According to PBEsol on r2SCAN geometries, an extra Pd atom in amorphous Ti35Al15N50 (relaxed from the largest voids, mean over sites) (remark: not checked against measurements; a learned potential made the glass; the glass settled further at some sites) has a solution energy referenced to bulk Pd of 0.57 eV.
According to r2SCAN+rVV10 on r2SCAN geometries, an additional cobalt atom in the amorphous Si4O5N2 matrix (charge q = +1, EF − E_VBM = Eg/2, mean of the per-cell minimum-energy sites) (remark: not checked against measurements; a learned potential made the glass) has a solution energy referenced to bulk Co of 1.85 eV and a solution energy referenced to the isolated Co atom of -3.05 eV.
According to rev-vdW-DF2 on r2SCAN+rVV10 geometries, one Kr atom in Y2Si2O7 (amorphous) (min.-energy site, 1 cell, d(center–nearest atom) = 2 Å in pristine glass, min. contact d(Kr···O) = 2.89 Å) (remark: not checked against measurements; a learned potential made the glass; bonds of the glass change) has a gas insertion energy E_ins (w.r.t. the free gas, negative for binding) of 1.07 eV.
According to PBEsol on rescaled r2SCAN geometries, a Cl interstitial defect in B2 Ta1 (space group P6/mmm) (lowest-energy site, Cl coordinated by 1 B, Cl from HCl with H2 released) (remark: not checked against measurements; the real crystal is probably full of vacancies, unlike this ideal one; the small cell strains the interstitial, raising its energy) has a solution energy without ZPE correction of 11.90 eV and a solution energy including r2SCAN zero-point energy of 11.94 eV.
At the RPBE on r2SCAN geometries level, a Be atom occupying a N lattice site in N1 Ta2 (space group P-31m) (lowest-energy inequivalent site) (remark: not checked against measurements) shows a defect formation energy of dissolved Be, chemical potentials set by bulk Be and N2 of 3.16 eV.
According to RPBE on r2SCAN geometries, a Cr atom occupying a Ti lattice site in Al1 C1 Ti2 (space group P63/mmc) (remark: not checked against measurements) has a heat of solution of chromium (references: bulk Cr and bulk Ti) of 1.22 eV.
According to PBEsol on rescaled r2SCAN geometries, the V_Al–Br complex in Al1 N2 Ti1 (space group I41/amd) (6 N + 3 Ti + 1 Al around Br, one Ti displaced from its own site to a site of Al, vacancy formation included, Br reference Br2(g), removed Al reference pure Al) (remark: not checked against measurements) has a solution energy without ZPE correction of 8.43 eV and a solution energy including r2SCAN zero-point energy of 8.47 eV.
According to optB86b-vdW on r2SCAN geometries, a Co atom occupying an Al lattice site in Al2 Pt1 (space group Fm-3m) (element-rich limits at μi = μi(pure element) or where a vacancy formation energy reaches zero, other compounds neglected) (remark: not checked against measurements) has a solution energy of Co under Pt-rich conditions, relative to bulk Co of 0.47 eV and a solution energy of Co under Al-rich conditions, relative to bulk Co of 1.79 eV.
According to rev-vdW-DF2 on r2SCAN+rVV10 geometries, one H2O molecule in ZnSnO3 (amorphous) (min.-energy site, 1 cell, d(center–nearest atom) = 1.18 Å in pristine glass, min. contact d(H···O) = 1.39 Å) (remark: not checked against measurements; a learned potential made the glass; bonds of the glass change; for the intact gas, which may also react with the glass; the energy may include a settling of the glass) has a gas insertion energy E_ins (w.r.t. the free gas, negative for binding) of -0.38 eV.
According to RPBE on r2SCAN geometries, a Sb atom occupying a Mo lattice site in Mo3 Si1 (space group Pm-3n) (element-rich limits at μi = μi(pure element) or where a vacancy formation energy reaches zero, other compounds neglected) (remark: not checked against measurements) has a solution energy of Sb under Mo-rich conditions, relative to bulk Sb of 3.45 eV and a solution energy of Sb under Si-rich conditions, relative to bulk Sb of 3.04 eV.
At the PBEsol on r2SCAN geometries level, an additional cobalt atom in the amorphous Al3O3N matrix (charge q = +1, EF − E_VBM = Eg/2, mean of the per-cell minimum-energy sites) (remark: not checked against measurements; a learned potential made the glass) shows a solution energy referenced to bulk Co of 2.20 eV and a solution energy referenced to the isolated Co atom of -3.62 eV.
According to optB86b-vdW on r2SCAN geometries, Ti on Ta's site in TaN (space group P-62m) (the lowest of the inequivalent sites) (remark: not checked against measurements; may not be converged with the cell's size) has a heat of solution of titanium (references: bulk Ti and bulk Ta) of -1.42 eV.
At the PBEsol on rescaled r2SCAN geometries level, the V_Si–B complex in Nb1 Si2 (space group P6222) (B coordinated by 7 Si and 5 Nb, vacancy formation energy included, B referenced to α-rhombohedral boron and removed Si to elemental Si) (remark: not checked against measurements) shows a solution energy without ZPE correction of 1.78 eV.
At the DD-PBE0 on r2SCAN geometries level, an extra Fe atom in amorphous fluorosilicate glass (SiOF) with 7% F (charge q = +2, EF − E_VBM = Eg/2, mean of the per-cell minimum-energy sites) (remark: not checked against measurements; the glass is a bond-switching model) shows a solution energy referenced to the isolated Fe atom of -2.01 eV.
At the r2SCAN+rVV10 on rescaled r2SCAN geometries level, vacancy-trapped chlorine in Nb (space group Im-3m) (chlorine uptake from HCl with H2 evolution, at a site bordered by 5 Nb, counting the cost of creating the vacancy) (remark: not checked against measurements) shows a solution energy without ZPE correction of 1.75 eV and a solution energy including r2SCAN zero-point energy of 1.73 eV.
At the DFT-r2SCAN level, a Ca atom occupying a Hf lattice site in C1 Hf1 (space group Fm-3m) (element-rich limits at μi = μi(pure element) or where a vacancy formation energy reaches zero, other compounds neglected) (remark: not checked against measurements) shows a solution energy of Ca under Hf-rich conditions, relative to bulk Ca of 3.75 eV and a solution energy of Ca under C-rich conditions, relative to bulk Ca of 2.30 eV.